1. Rb₂NiH₄ (I4/mmm, #139): GAM GH 6.91 GPa, Young's modulus (Voigt–Reuss–Hill average) 17.86 GPa, second-order elastic constant C11 22.71 GPa, second-order elastic constant C12 10.20 GPa, second-order elastic constant C13 8.67 GPa
2. In2GaB7N10 (P1): PET-OMat-S (machine-learned potential) GH 169.8 GPa, Young's modulus (Voigt–Reuss–Hill average) 416.6 GPa, highest Gamma-point phonon wavenumber of the calculated cell 1053 cm-1, mixing energy relative to InGa₄N₅ and InB₄N₅ in the Cm structure 59.34 meV atom⁻¹, Hill-averaged Poisson ratio 0.226, longitudinal acoustic velocity (polycrystalline average) 9.473 km s⁻¹
3. Pb₂Sn₈SeSTe₈ (Cmmm, #65): MACE-MPA-0 (machine-learned potential) GH 19.51 GPa, Young's modulus (Voigt–Reuss–Hill average) 50.00 GPa, highest Gamma-point phonon wavenumber of the calculated cell 158.1 cm-1, mixing energy relative to PbSn₄SeTe₄ and PbSn₄STe₄ in the I4/mmm structure 0.023 meV atom⁻¹, Hill-averaged Poisson ratio 0.281, longitudinal acoustic velocity (polycrystalline average) 3.144 km s⁻¹
4. Nb₃C (Pmmn, #59): PET-MAD-S 1.6 (machine-learned potential) GH 86.44 GPa, Young's modulus (Voigt–Reuss–Hill average) 224.9 GPa, Hill-averaged Poisson ratio 0.301, longitudinal acoustic velocity (polycrystalline average) 6.218 km s⁻¹, transverse sound velocity vt of the polycrystalline aggregate 3.317 km s⁻¹, θD from the mean sound velocity 443.8 K
5. Ga2Al2PSbAs2 (Pm): GFN1-xTB (tight binding) GH 28.25 GPa, Young's modulus (Voigt–Reuss–Hill average) 73.92 GPa, highest Gamma-point phonon wavenumber of the calculated cell 392.6 cm-1, Hill-averaged Poisson ratio 0.308, empirical Vickers hardness estimate 4.266 GPa, longitudinal acoustic velocity (polycrystalline average) 4.821 km s⁻¹
6. V₂MoO₆ (P4₂/mnm, #136): PET-OMat-S (machine-learned potential) (remark: doubtful: it relaxed to a cell whose proportions differ from the given one's by over 8%) GH 96.42 GPa, Young's modulus (Voigt–Reuss–Hill average) 251.6 GPa, second-order elastic constant C11 291.3 GPa, second-order elastic constant C12 187.7 GPa, second-order elastic constant C13 150.2 GPa, second-order elastic constant C33 373.8 GPa
7. CrFeCo₂ (C2/m, #12): MEAM (force field) GH 62.84 GPa, Young's modulus (Voigt–Reuss–Hill average) 171.0 GPa, highest Gamma-point phonon wavenumber of the calculated cell 295.6 cm-1, mixing energy relative to CrCo and FeCo in the Pmma structure -6.535 meV atom⁻¹, Hill-averaged Poisson ratio 0.360, longitudinal acoustic velocity (polycrystalline average) 5.909 km s⁻¹
8. Sc₂Co₂GeSi (P4mm, #99): MACE-MPA-0 (machine-learned potential) GH 57.66 GPa, Young's modulus (Voigt–Reuss–Hill average) 145.7 GPa, second-order elastic constant C11 178.4 GPa, second-order elastic constant C12 56.31 GPa, second-order elastic constant C13 77.43 GPa, second-order elastic constant C33 144.2 GPa
9. Mg3ZnSe4 (I-42m): r²SCAN GH 19.84 GPa, Young's modulus (Voigt–Reuss–Hill average) 52.95 GPa, second-order elastic constant C11 68.80 GPa, second-order elastic constant C12 45.40 GPa, second-order elastic constant C13 45.62 GPa, second-order elastic constant C33 68.36 GPa
10. Rb₃RhF₆ (P-3m1, #164): GGA-PBEsol GH 8.29 GPa, Young's modulus (Voigt–Reuss–Hill average) 20.50 GPa, second-order elastic constant C11 23.45 GPa, second-order elastic constant C12 6.13 GPa, second-order elastic constant C13 5.18 GPa, second-order elastic constant C33 39.53 GPa
11. MnFe₄Ni₂Ga (Amm2, #38): PET-OMat-S (machine-learned potential) GH 60.65 GPa, Young's modulus (Voigt–Reuss–Hill average) 163.5 GPa, highest Gamma-point phonon wavenumber of the calculated cell 272.0 cm-1, mixing energy relative to MnFe₆Ga and MnNi₆Ga in the P-6m2 structure 5.492 meV atom⁻¹, Hill-averaged Poisson ratio 0.348, longitudinal acoustic velocity (polycrystalline average) 5.587 km s⁻¹
12. Pb₃SSe₂ (C2/m, #12): MACE-MPA-0 (machine-learned potential) GH 22.41 GPa, Young's modulus (Voigt–Reuss–Hill average) 57.70 GPa, Hill-averaged Poisson ratio 0.287, longitudinal acoustic velocity (polycrystalline average) 3.126 km s⁻¹, transverse sound velocity vt of the polycrystalline aggregate 1.708 km s⁻¹, θD from the mean sound velocity 184.1 K